SrLa(11-20) slab (space group P-6m2), thickness t = 3.9 Å / GGA-PBE / average DOS within approximately ±0.2 eV of the Fermi level 2.274 states/eV per atom
cesium lead tribromide (space group I4/mcm) / HSE06@PBE / calculated minimum direct band gap 2.512 eV
MoNb₃CN₂ (space group I4mm), (100) face, film 6.5 angstroms in thickness / GGA-PBEsol / calculated electronic band gap 0.00 eV
FeNiP (space group P-62m), arsenic dopant on a phosphorus site (next to 3 Fe and 6 Ni), As doping level: 16.7% / GGA-PBEsol / lattice parameter along the a axis 5.734 Å / unit-cell edge length c 3.406 Å / mean distance between the dopant and its 9 nearest neighbours 2.322 Å / ΔV<sub>atom</sub>/V<sub>atom</sub> 2.263 %
ZnI<sub>2</sub>O<sub>6</sub> (space group P2<sub>1</sub>), silicon dopant on an iodine site (site 1 of 2), Si doping level: 12.5% / r2SCAN+D3(BJ) / total spin magnetic moment of the cell 1 Bohr magnetons / largest single-site spin moment (m<sub>max</sub>) 0.235 Bohr magnetons
boron nitride(110) slab (space group F-43m), thickness t = 12.8 Å / GGA-PBE / mean nearest-neighbour (NN) spacing 1.538 Å / height difference between the highest and lowest nuclei in the film 11.53 Å / minimum atomic pair distance r<sub>min</sub> 1.460 Å
4H-zinc(II) sulfide (space group P6<sub>3</sub>mc), neutral sulfur vacancy defect (site 1 of 2), calculated in a cell of 32 atoms / r2SCAN+D3(BJ)-ATM / calculated max. energy gap near E<sub>F</sub> 2.046 eV / calculated HOMO-LUMO energy gap ΔE<sub>HL</sub> 2.046 eV; vs lab value: undoped ZnS (4H, P63mc): band gap = 3.85 eV
NiAgIn<sub>3</sub> (space group P3m1) / GGA-PBE / average DOS within approximately ±0.2 eV of the Fermi level 0.286 states/eV per atom
vanadium mononitride (space group P6<sub>3</sub>/mmc) / GGA-PBE / average DOS within approximately ±0.4 eV of the Fermi level 0.494 states/eV per atom
gallium metaphosphate (space group Cc) / MACE-MPA-0+D3(BJ) (machine-learned potential) / θ<sub>D</sub>^el 559.0 K
C11b niobium disilicide(001) slab (space group I4/mmm), thickness t = 8.2 Å / PET-OMat-S (machine-learned potential) / surface formation energy 1.79 J m-2
SnGeC<sub>2</sub> (space group P3m1), aluminum dopant on a germanium site (site 2 of 2), 1 in every 8 substituted / GGA-PBE / energy of substitution -0.22 eV